Simulation summary

Q: What does DFT (PBE) give for theta-Al2Cu?
A: The magnetic moment per atom is 0.00 Bohr magnetons per atom.

Task: estimate the r2SCAN+rVV10 result for TlAgCd2Se4 (Pmn21).
Answer: formation energy per atom -0.46 eV atom⁻¹

Task: estimate the r2SCAN+D4 result for PCl9 (No. 44).
Answer: computed direct gap Eg^dir 2.44 eV

Q: What does AFQMC on cohesion (with the RPA's size correction) give for SrGeO4H2 (I-42d)?
A: The AFQMC cohesive energy is 4.68 eV atom⁻¹ and the proportion of the cohesion energy arising from correlation effects is 37 %.

Q: What does r2SCAN+U give for MnV5O6 (Pmm2)?
A: The atomic volume is 10.2 Å³/atom.

Q: What does HSE06 hybrid DFT give for AlPO4 (No. 4)?
A: The computed direct gap Eg^dir is 7.43 eV.

Q: What does r2SCAN meta-GGA give for Cu4Cs5O9 (No. 44) (remark: the magnetic order is undecided)?
A: The largest local moment is 0.90 μ_B, the magnetic polarization J is 0.03 T and the energy gain of the FM state over the most stable alternative spin configuration is 0.0 meV per magnetic atom.

Task: estimate the r2SCAN linear response, Monte Carlo result for CaOs2O6 (R32).
Answer: Néel temperature from linear-response theory 775 K

Task: estimate the r2SCAN meta-GGA result for V4WGaC4 (P-6m2) (no spin).
Answer: elastic shear modulus 193 GPa and Young's modulus 463 GPa

Task: estimate the r2SCAN+rVV10 result for NaSnTeI (P4/mmm).
Answer: ρ 5.08 g/cm3, decomposition energy (negative if stable) 17 meV atom⁻¹ and energy of cohesion 3.00 eV atom⁻¹

Task: estimate the r2SCAN+U result for Sr2NiPoO6 (P21/c).
Answer: ρ 6.77 g/cm3 and decomposition energy (negative if stable) -15 meV atom⁻¹

Q: What does DD-r2SCANH with spin-orbit coupling give for WZnSr2O6 (No. 12)?
A: The difference between the lowest direct and fundamental band gaps (E_dir − Eg) in DD-r2SCANH is 0.13 eV.

In the lab, H2O (ice, P63/mmc) shows a formation enthalpy of -70.4 kcal/mol, or -1.02 eV/atom (273 K, at 0 C, from gaseous H2 and O2).
Task: estimate the r2SCAN+rVV10 result for H2O (I41/amd).
Answer: formation energy per atom -1.06 eV atom⁻¹

Q: What does r2SCAN+D3 give for (C2HN3Cl2)(Cl2) (P-1)?
A: The computed energy gap is 3.17 eV.

Task: estimate the r2SCAN+rVV10 result for GaSO4F (No. 15).
Answer: ρ 3.99 g/cm3, decomposition energy (negative if stable) -12 meV atom⁻¹ and energy of cohesion 4.55 eV atom⁻¹

In the lab, CoSb (P63/mmc) shows a formation enthalpy of -41.8 kJ/mol (hexagonal, 298 K).
Task: estimate the DFT (PBE) result for NiAs-type CoSb.
Answer: formation energy per atom -0.14 eV atom⁻¹